DFT results

Calculations on H3O⁺-assisted B–O bond scission by aqueous HF in the B(OH)2–OSi(OH)3 cluster model of borosilicate glass (3 additional explicit water molecules, 1 M preassociated etchant, associative pathway) with LC-ωPBE-D3(BJ)/SMD//B3LYP-D4 (remark: this method missed its lab check; in ωB97M-V/SMD it lies below a neighboring minimum, so is no barrier from that side) yield a TS2 free energy referenced to the free reactants (H-transfer step, T = 25 °C) of 10.8 kJ mol⁻¹.
With PBE0-D3(BJ)/SMD//B3LYP-D4, we obtain for acid hydrolysis of the Si–N bond in the silicon nitride cluster model Si(NH2)(OH)2-NHSiH3 by H3O⁺ in aqueous solution (plus 3 explicit H2O, etchant conc. 1 M, proceeding associatively) (remark: this method missed its lab check; in ωB97M-V/SMD it lies below a neighboring minimum, so is no barrier from that side) a TS2 free energy referenced to the free reactants (H-transfer step, T = 25 °C) of -9.2 kJ mol⁻¹.
With LC-ωPBE-D3(BJ)/SMD//B3LYP-D4, we obtain for the Si–O bond-breaking reaction of water with Si(OH)2F-OSiH3 (a cluster mimicking SiO2) promoted by F⁻(aq) (plus 3 explicit H2O, etchant conc. 1 M, proceeding associatively) (remark: this method missed its lab check; in ωB97M-V/SMD it lies below a neighboring minimum, so is no barrier from that side; the vibrations don't confirm a saddle) a TS2 free energy referenced to the free reactants (H-transfer step, T = 25 °C) of 35.2 kJ mol⁻¹.
Calculations on the aqueous cleavage of the Si-O bond of Si(OH)3-OSiH3 (a cluster model of SiO2) by H3PO4 (3 further explicit waters, etchant at 1 mol/L, associative path) with ωB97M-V/SMD//B3LYP-D4 (remark: this method missed its lab check; in ωB97M-V/SMD it lies below a neighboring minimum, so is no barrier from that side) yield a TS2 free energy referenced to the free reactants (H-transfer step, T = 25 °C) of 68.1 kJ mol⁻¹ and a G_rel of the 3rd TS (Si-O bond-breaking step, T = 25 °C, zero at isolated reactants) of 67.6 kJ mol⁻¹.
With ωB97M-V/SMD//B3LYP-D4, we obtain for aqueous Si–O hydrolysis (cluster: SiF3-OSi(OH)3, model for: SiO2, reagent: H2O, assisting species: HF) (plus 3 explicit H2O, etchant conc. 1 M, proceeding associatively) (remark: this method missed its lab check; in ωB97M-V/SMD it lies below a neighboring minimum, so is no barrier from that side) a Gibbs free energy change from the isolated reactants to the second transition state (involving 2 H transfers) at 25 °C of 15.9 kJ mol⁻¹ and a Gibbs free energy of TS3 (H transfer) relative to the separated reactants at 25 °C of 32.4 kJ mol⁻¹.
Calculations on hydrolytic Si–N scission mediated by aqueous H3PO4 in a Si(NH2)2F-N(SiH3)2 cluster representing silicon nitride (plus 3 explicit H2O, etchant conc. 1 M, proceeding associatively) with LC-ωPBE-D3(BJ)/SMD//B3LYP-D4 (remark: this method missed its lab check; in ωB97M-V/SMD it lies below a neighboring minimum, so is no barrier from that side) yield a TS2 free energy referenced to the free reactants (H-transfer step, T = 25 °C) of -0.5 kJ mol⁻¹ and a Gibbs energy change from the isolated reactants to the fifth transition state (H transfer) at 25 °C of -60.8 kJ mol⁻¹.
Calculations on water-induced Si–Ge bond scission in aqueous SiH(SiH3)2-GeH3 (a molecular model of SiGe) (direct pathway with no adduct intermediate, in pure water, 3 extra water molecules treated explicitly) with ωB97M-V/C-PCM//B3LYP-D4 (remark: this method missed its lab check; in ωB97M-V/SMD it lies below a neighboring minimum, so is no barrier from that side) yield a TS2 free energy referenced to the free reactants (H-transfer step, T = 25 °C) of 141.4 kJ mol⁻¹.
Calculations on the oxidation of SiH2(OH)–GeH3 (SiGe model cluster) at the Si–Ge bond by CH3COOOH(aq) (3 additional explicit water molecules, 1 M etchant, stepwise oxidation) with LC-ωPBE-D3(BJ)/SMD//B3LYP-D4 (remark: this method missed its lab check; in ωB97M-V/SMD it lies below a neighboring minimum, so is no barrier from that side) yield a Gibbs free energy change from the isolated reactants to the second transition state (involving 2 H transfers) at 25 °C of 61.9 kJ mol⁻¹.
With r2SCAN-D4/SMD//B3LYP-D4, we obtain for the aqueous cleavage of the Si-C bond of Si(OH)3-CH3 (a cluster model of a low-k organosilicate) by acid hydrolysis with H3O⁺ (3 further explicit waters, etchant at 1 mol/L, dissociative path) (remark: this method missed its lab check; no saddle was found, so a constrained structure stands in for it; probably too high, as the hydronium must stay beside the bond) a ΔG of TS2 vs. separated reactants (Si–O formation, 25 °C) of 132.8 kJ mol⁻¹.
Calculations on the aqueous cleavage of the Si-As bond of SiH2(OH)-AsH2 (a cluster model of arsenic-doped silicon) by OH⁻ (plus 3 explicit H2O, etchant conc. 1 M, proceeding associatively) with ωB97M-V/SMD//B3LYP-D4 (remark: this method missed its lab check; in ωB97M-V/SMD it lies below a neighboring minimum, so is no barrier from that side) yield a Gibbs free energy of TS2 (Si–As bond cleavage) relative to the separated reactants at 25 °C of -3.4 kJ mol⁻¹.
With ωB97M-V/SMD//B3LYP-D4, we obtain for the neutral hydrolysis of the Si-N bond in the silicon oxynitride cluster model Si(OSiH3)(NH2)2-NHSiH3 in water (+3 explicit H2O, pure H2O, associative) (remark: this method missed its lab check; in ωB97M-V/SMD it lies below a neighboring minimum, so is no barrier from that side) a TS2 free energy referenced to the free reactants (H-transfer step, T = 25 °C) of 38.7 kJ mol⁻¹ and a Gibbs free energy of TS3 (H transfer) relative to the separated reactants at 25 °C of 35.4 kJ mol⁻¹.